DFT results

a freestanding (110)-oriented rutile TiO2 (P42/mnm) film 6 cation layers thick (2×1 cell, bare, doped with 1 La for Ti and 1 F for O per 38 Å² cell, dopants in the outermost cation layer) was studied in r2SCAN+rVV10 (remark: not checked against measurements), where its shortest distance from La to F equals 3.19 Å and its mean change in the bond vectors far from the dopants equals 0.00 Å.